r2SCAN run on TlAlSiO4 (space group P63) finished: enthalpy of formation = -2.70 eV atom⁻¹
r2SCAN run on MnGa2S4 (space group I-4) finished: enthalpy of formation = -0.92 eV atom⁻¹
r2SCAN run on CoFeSi₄ (space group No. 64) finished: enthalpy of formation = -0.28 eV atom⁻¹
r2SCAN run on AlFe₄CuS₈ (space group No. 81) finished: enthalpy of formation = -0.62 eV atom⁻¹
r²SCAN+rVV10 run on BaI₂O₆ (space group No. 9) finished: enthalpy of formation = -1.18 eV atom⁻¹ [observed: BaI2O6 (monoclinic, C2/c): formation enthalpy = -1.207 eV/atom]
r2SCAN run on h-MgO (space group No. 194) finished: enthalpy of formation = -2.91 eV atom⁻¹ [observed: MgO (periclase, Fm-3m): formation enthalpy = -601.49 kJ/mol (298 K, calorimetry)]
r²SCAN+rVV10 run on YSi₃O (space group No. 164) finished: enthalpy of formation = -1.42 eV atom⁻¹
r2SCAN run on Ta₇Hf₅C₈ (space group No. 160) finished: enthalpy of formation = -0.86 eV atom⁻¹
HSE06 run on Si₇P₈ (space group No. 12) finished: enthalpy of formation = -0.18 eV atom⁻¹
r2SCAN run on Mo₂Nb₄C₅ (space group No. 12) finished: enthalpy of formation = -0.44 eV atom⁻¹
PBEsol run on SnNb₂B (space group No. 194) finished: enthalpy of formation = -0.49 eV atom⁻¹
r2SCAN run on Ir₃RuTm₂ (space group No. 194) finished: enthalpy of formation = -0.82 eV atom⁻¹
r²SCAN+U run on WNbKO₆ (space group No. 216) finished: enthalpy of formation = -2.54 eV atom⁻¹
r²SCANh run on Ti₃Bi₂O₉ (space group No. 11) finished: enthalpy of formation = -2.59 eV atom⁻¹
r2SCAN run on BiGaO3 (space group Cm) finished: enthalpy of formation = -1.67 eV atom⁻¹
r²SCAN+rVV10 run on InMg₂PSe₂ (space group No. 156) finished: enthalpy of formation = -1.04 eV atom⁻¹
HSEsol run on Ta₂SrO₆ (space group No. 162) finished: enthalpy of formation = -3.17 eV atom⁻¹
r²SCAN+rVV10 run on MgCdGe2As4 (space group I-4) finished: enthalpy of formation = -0.24 eV atom⁻¹
r2SCAN run on T′-La2PdO4 (space group I4/mmm) finished: enthalpy of formation = -2.83 eV atom⁻¹
HSE06 run on ordered ZnTe₀.₁₂₅Se₀.₈₇₅ (space group No. 216) finished: enthalpy of formation = -0.83 eV atom⁻¹
r2SCAN run on Ga₈Cu₂Ca (space group No. 139) finished: enthalpy of formation = -0.24 eV atom⁻¹
PBE0 run on K2BaHgSb2 (space group Pmc21) finished: enthalpy of formation = -0.73 eV atom⁻¹
r2SCAN run on Ta₅TmB₁₂ (space group No. 47) finished: enthalpy of formation = -0.73 eV atom⁻¹
r²SCAN+rVV10 run on KNaSb2Se4 (space group P1) finished: enthalpy of formation = -0.75 eV atom⁻¹